diamond cubic Si (Fd-3m), Sc on Si's site, charge 0, spin 1/2, about Cs symmetry, nucleus: Si with 3 Si at 2.32 Å and 1 Sc at 2.67 Å, with the most spin / DD-PBE0 on HSE06 geometries (remark: sensitive to the k-mesh) / net spin on the atom (in its Voronoi cell) 0.318 electrons